DFT results

HSE06-D3(BJ)//r²SCAN+rVV10 run on a-HfO₂ surface, no adsorbates, etch step ClF3(g) → ClF (near the surface, with no covalent bond to it) + F (on 1 Hf) + F (on 1 O) (ClF3 breaking its Cl-F bond), 1.19 nm^2 surface supercell (remark: not checked against measurements; one patch of a glass that a learned potential made) finished: E_product − E_reactants for the same dissociation (reactants separated, product the lowest in energy found and possibly bonded otherwise than written) = -2.91 eV
HSE06-D3(BJ)//r²SCAN+rVV10 run on m-ZrO₂(1̄11) with a fluorinated surface holding 18.0 F atoms per nm², etch step *ZrF4 + HF(g) → *ZrF4-F + H (on 1 O) (HF splitting its H-F bond), r(Zr–O) 1.97, 1.99 and 2.24 Å, r(Zr–F) 2.02, 2.07, 2.16 and 2.36 Å in the initial state, 1.33 nm² cell (remark: not checked against measurements; an adsorbed atom ends beneath the surface; other bonds change too; the surface is metastable, as it has a lower form) finished: ΔE_min of the same dissociation, separated reactants → lowest product found, any bonding = 0.17 eV